Calculated properties

We ran vdW-DF2 on HNEt2 adsorbed on Ir(111), with a quarter layer of O in fcc hollows (2×2) (adsorbed as the whole molecule, 0.98 per square nanometre) and found that its min. d(N–Ir), adsorbate N to surface Ir is 2.39 Å.
We ran rev-vdW-DF2 on NH2 adsorbed on bare IrO2(110) (coverage 0.83 per nm², intact) (remark: the thin slab distorts) and found that its min. d(N–Ir), adsorbate N to surface Ir is 1.90 Å.